Formula & Space group & Case & Functional & Remark & Result \\
\hline
orthorhombic cadmium metatitanate & No. 74 & neutral Cd-site vacancy, 40-atom supercell & PBEsol & doubtful: the moment doesn't fit the electron count, so bands are partly filled on this k-mesh & net magnetic moment of the simulation cell (spin only) 1.574 Bohr magnetons; maximum spin magnetic moment on a single atom 0.088 Bohr magnetons \\
ScGaO3 & R3c & neutral Sc vacancy, 40-atom cell, from the pure elements & PBEsol & - & defect formation enthalpy ΔH$_{f}$ 13.62 eV \\
AlGaN2 & P-4m2 & neutral Ga vacancy, 32-atom cell & PBE & doubtful: the cell, or its vacuum, may be too small for this result & net magnetic moment of the simulation cell (spin only) 1 Bohr magnetons; maximum spin magnetic moment on a single atom 0.322 Bohr magnetons \\
orthorhombic Te$_{6}$O$_{11}$Br$_{2}$ & No. 63 & substitutional S on the Br site, 1 of 4 replaced & PBE+D3(BJ) & - & net magnetic moment of the simulation cell (spin only) 1 Bohr magnetons; maximum spin magnetic moment on a single atom 0.563 Bohr magnetons \\
monoclinic In$_{2}$GaAlP$_{3}$As & No. 8 & - & r2SCAN & doubtful: it includes the strain energy of another functional's geometry & energy relative to the composition-weighted average of Ga$_{3}$AlP$_{3}$As and In$_{3}$AlP$_{3}$As in their R3m forms 23.68 meV/atom \\
(100) monoclinic SiGeN$_{2}$O surface & No. 4 & 19.3 Å thick film & HSE06@PBE & - & CBM depth below vacuum 3.47 eV \\
(100) D022-TiGa$_{3}$ surface & - & 5.7 Å thick film & PBE & - & average DOS within approximately ±0.2 eV of the Fermi level 0.812 states/eV per atom \\
tetragonal Mo-Cu-Al compound Mo$_{2}$CuAl$_{5}$ & No. 123 & neutral Al antisite on the Mo site (next to 12 Al), 32-atom supercell, elemental reference states & PBE & - & defect formation enthalpy ΔH$_{f}$ 2.03 eV \\